Calculated properties

At the DFT (PBE) level, NbVW2Ge4Si4 (Pmmm, #47) (1 + 1 superlattice) shows an atomic volume of 14.6 Å³/atom.

According to MACE-MPA-0 (machine-learned potential), LaYBr3Cl3 (P3, #143) (2 + 2 superlattice) has a ΔHf of -2.28 eV atom⁻¹.